DFT results

According to r²SCAN, ZrMnNi4 (F-43m) has a unscreened plasma energy of free electrons of 3.22 eV, a lowest plasmon of 9.12 eV, a plasmonic quality −ε1/ε2 at 633 nm of 0.56, a sunlight absorbed by an opaque piece of 36 %, a daylight through a 10 nm film of 23 % and a mean interband ε2 from 800 to 2500 nm of 55.

According to r²SCAN, SrPd3Ge2 (Imma) has an interband ε2 (0.5 eV) of 59, an interband ε2 (0.75 eV) of 38, an interband ε2 (1 eV) of 26, an interband ε2 (1.25 eV) of 22, an interband ε2 (1.5 eV) of 13 and an interband ε2 (2 eV) of 17.

At the r²SCAN level, VCr2Co5 (I4/mmm) shows a largest spin moment within a sphere of 2.58 μB.

At the r²SCAN level, TaMnRuGe (F-43m) shows a calculated band gap of 0.05 eV.